Simulation summary

Task: estimate the RPA@r²SCAN result for tetragonal AlMo4 (space group I4/m).
Answer: heat of formation -0.10 eV per atom

Task: estimate the r²SCAN+rVV10 result for tetragonal Mn6C2O (space group P4_2/mnm).
Answer: heat of formation -0.37 eV per atom

Task: estimate the HSE result for monoclinic Cu2SiSe3 (space group Cc) (remark: doubtful: it includes the strain energy of another functional's geometry).
Answer: heat of formation -0.42 eV per atom

Q: What does r²SCAN give for AlB2-type TiB2 (space group P6/mmm)?
A: The heat of formation is -1.11 eV per atom.
Experiment gives TiB2 (P6/mmm) a formation enthalpy of -71 kcal/mol (C32, hexagonal).

Q: What does vdW-DF-C09 give for TaCoIrNi (space group Pmmm) (remark: doubtful: it includes the strain energy of another functional's geometry)?
A: The heat of formation is -0.46 eV per atom.

Task: estimate the r²SCAN result for tetragonal GaNi5As (space group P4/mmm).
Answer: heat of formation -0.29 eV per atom

Task: estimate the HSE result for orthorhombic Al3WTi2 (space group Cmmm) (remark: doubtful: it includes the strain energy of another functional's geometry).
Answer: heat of formation -0.32 eV per atom

Q: What does r²SCAN give for tetragonal In3ZnSr (space group I4mm)?
A: The heat of formation is -0.42 eV per atom.